Computed values

With BEEF-vdW, we obtain for Sc2Os3Co (#166) a theoretical band gap of 0.00 eV.

With PBEsol+DMFT, we obtain for MnSeS (#164) (4/4 SL) a theoretical band gap of 0.00 eV.

With HSE06+D3(BJ), we obtain for ordered Ta0.5Nb0.5SeS (#8) (1/1 SL) a theoretical band gap of 0.00 eV.

Calculations on ordered Sc0.5In0.25Al0.25N (#6) with DFT-HSE06 yield a theoretical band gap of 2.90 eV.

With DFT-HSE06, we obtain for HfInN2 (#129) (2/2 SL) a theoretical band gap of 0.00 eV.

Calculations on Fe2Pd4CuAg (#123) (1/1 SL) with WC yield a theoretical band gap of 0.00 eV.

Calculations on Ir4In3Pb3 (#13) (2/2 SL) with OFR2 yield a theoretical band gap of 0.00 eV.

With MS-B86bl, we obtain for ordered Hf0.5Ti0.5Cr2 (#216) (1/1 SL) a theoretical band gap of 0.00 eV.